{"formula": "AlW3", "sg": "Pm-3n", "xc": "G0W0 from r2SCAN", "lifetime of electrons at 2 eV by G0W0 [fs]": 12.3, "inelastic mean free path of electrons at 2 eV by G0W0 [nm]": 5.8, "inelastic mean free path of electrons at 5 eV by G0W0 [nm]": 1.1, "lifetime of holes at 2 eV by G0W0 [fs]": 13.0, "inelastic mean free path of holes at 2 eV by G0W0 [nm]": 4.0}
{"formula": "Ag2ZnAl", "sg": "Pmm2", "xc": "G0W0 from r2SCAN", "lifetime of electrons at 2 eV by G0W0 [fs]": 14.8, "inelastic mean free path of electrons at 2 eV by G0W0 [nm]": 17.7, "inelastic mean free path of electrons at 5 eV by G0W0 [nm]": 4.58, "lifetime of holes at 2 eV by G0W0 [fs]": 11.8, "inelastic mean free path of holes at 2 eV by G0W0 [nm]": 13.2}
{"formula": "Ti2HfSb", "sg": "P4_2/mmc", "case": "start: r²SCAN", "xc": "G0W0 from r2SCAN", "lifetime of electrons at 2 eV by G0W0 [fs]": 3.9, "inelastic mean free path of electrons at 2 eV by G0W0 [nm]": 1.1, "lifetime of holes at 2 eV by G0W0 [fs]": 2.3, "inelastic mean free path of holes at 2 eV by G0W0 [nm]": 0.6, "inelastic mean free path of electrons at 5 eV by G0W0 [nm]": 0.4}
{"formula": "Ta2B (ditantalum boride)", "sg": "I4/mcm", "xc": "G0W0 from r2SCAN", "lifetime of electrons at 2 eV by G0W0 [fs]": 10.4, "inelastic mean free path of electrons at 2 eV by G0W0 [nm]": 6.7, "inelastic mean free path of electrons at 5 eV by G0W0 [nm]": 1.1, "lifetime of holes at 2 eV by G0W0 [fs]": 9.3, "inelastic mean free path of holes at 2 eV by G0W0 [nm]": 2.5}
{"formula": "Ca2Ni2In", "sg": "Cmmm", "case": "start: r²SCAN", "xc": "G0W0 from r2SCAN", "lifetime of electrons at 2 eV by G0W0 [fs]": 5.3, "inelastic mean free path of electrons at 2 eV by G0W0 [nm]": 2.5, "lifetime of holes at 2 eV by G0W0 [fs]": 2.5, "inelastic mean free path of holes at 2 eV by G0W0 [nm]": 0.3, "inelastic mean free path of electrons at 5 eV by G0W0 [nm]": 0.6}
{"formula": "SnLiAs", "sg": "R-3m", "xc": "G0W0 from r2SCAN", "lifetime of electrons at 2 eV by G0W0 [fs]": 9.4, "inelastic mean free path of electrons at 2 eV by G0W0 [nm]": 5.0, "inelastic mean free path of electrons at 5 eV by G0W0 [nm]": 1.77, "lifetime of holes at 2 eV by G0W0 [fs]": 18.3, "inelastic mean free path of holes at 2 eV by G0W0 [nm]": 10.0}
{"formula": "Pd2AsTe", "sg": "P21/c", "xc": "G0W0 from r2SCAN", "lifetime of electrons at 2 eV by G0W0 [fs]": 5.1, "inelastic mean free path of electrons at 2 eV by G0W0 [nm]": 1.8, "inelastic mean free path of electrons at 5 eV by G0W0 [nm]": 1.3, "lifetime of holes at 2 eV by G0W0 [fs]": 7.4, "inelastic mean free path of holes at 2 eV by G0W0 [nm]": 1.6}
{"formula": "Cu2HfGa", "sg": "P63/mmc", "xc": "G0W0 from r2SCAN", "lifetime of electrons at 2 eV by G0W0 [fs]": 8.9, "inelastic mean free path of electrons at 2 eV by G0W0 [nm]": 2.7, "inelastic mean free path of electrons at 5 eV by G0W0 [nm]": 1.1, "lifetime of holes at 2 eV by G0W0 [fs]": 6.1, "inelastic mean free path of holes at 2 eV by G0W0 [nm]": 3.33}
{"formula": "TiS (titanium(II) sulfide)", "sg": "P-6m2", "xc": "G0W0 from r2SCAN", "lifetime of electrons at 2 eV by G0W0 [fs]": 5.44, "inelastic mean free path of electrons at 2 eV by G0W0 [nm]": 1.4, "inelastic mean free path of electrons at 5 eV by G0W0 [nm]": 0.6, "lifetime of holes at 2 eV by G0W0 [fs]": 3.6, "inelastic mean free path of holes at 2 eV by G0W0 [nm]": 1.5}
{"formula": "PdBa2", "sg": "Pnma", "xc": "G0W0 from r2SCAN", "lifetime of electrons at 2 eV by G0W0 [fs]": 2.5, "inelastic mean free path of electrons at 2 eV by G0W0 [nm]": 0.6, "inelastic mean free path of electrons at 5 eV by G0W0 [nm]": 0.3, "lifetime of holes at 2 eV by G0W0 [fs]": 7.0, "inelastic mean free path of holes at 2 eV by G0W0 [nm]": 0.7}
{"formula": "AgAuZn2", "sg": "Fm-3m", "xc": "G0W0 from r2SCAN", "lifetime of electrons at 2 eV by G0W0 [fs]": 25.1, "inelastic mean free path of electrons at 2 eV by G0W0 [nm]": 26.8, "inelastic mean free path of electrons at 5 eV by G0W0 [nm]": 6.0, "lifetime of holes at 2 eV by G0W0 [fs]": 14.1, "inelastic mean free path of holes at 2 eV by G0W0 [nm]": 15.4}
{"formula": "TcMg", "sg": "P4/nmm", "xc": "G0W0 from r2SCAN", "lifetime of electrons at 2 eV by G0W0 [fs]": 7.1, "inelastic mean free path of electrons at 2 eV by G0W0 [nm]": 2.1, "inelastic mean free path of electrons at 5 eV by G0W0 [nm]": 1.6, "lifetime of holes at 2 eV by G0W0 [fs]": 6.3, "inelastic mean free path of holes at 2 eV by G0W0 [nm]": 2.3}
{"formula": "V2B", "sg": "I4/mcm", "xc": "G0W0 from r2SCAN", "lifetime of electrons at 2 eV by G0W0 [fs]": 6.4, "inelastic mean free path of electrons at 2 eV by G0W0 [nm]": 1.9, "inelastic mean free path of electrons at 5 eV by G0W0 [nm]": 0.5, "lifetime of holes at 2 eV by G0W0 [fs]": 6.0, "inelastic mean free path of holes at 2 eV by G0W0 [nm]": 1.2}
{"formula": "Y4As3", "sg": "R-3m", "xc": "G0W0 from r2SCAN", "lifetime of electrons at 2 eV by G0W0 [fs]": 3.6, "inelastic mean free path of electrons at 2 eV by G0W0 [nm]": 1.4, "inelastic mean free path of electrons at 5 eV by G0W0 [nm]": 0.53, "lifetime of holes at 2 eV by G0W0 [fs]": 11.5, "inelastic mean free path of holes at 2 eV by G0W0 [nm]": 2.7}
{"formula": "YZrSn", "sg": "P4/nmm", "xc": "G0W0 from r2SCAN", "lifetime of electrons at 2 eV by G0W0 [fs]": 4.4, "inelastic mean free path of electrons at 2 eV by G0W0 [nm]": 1.7, "inelastic mean free path of electrons at 5 eV by G0W0 [nm]": 0.5, "lifetime of holes at 2 eV by G0W0 [fs]": 4.8, "inelastic mean free path of holes at 2 eV by G0W0 [nm]": 1.0}
{"formula": "Y5SbSe4", "sg": "Immm", "xc": "G0W0 from r2SCAN", "lifetime of electrons at 2 eV by G0W0 [fs]": 4.1, "inelastic mean free path of electrons at 2 eV by G0W0 [nm]": 1.82, "inelastic mean free path of electrons at 5 eV by G0W0 [nm]": 0.6, "lifetime of holes at 2 eV by G0W0 [fs]": 8.3, "inelastic mean free path of holes at 2 eV by G0W0 [nm]": 3.6}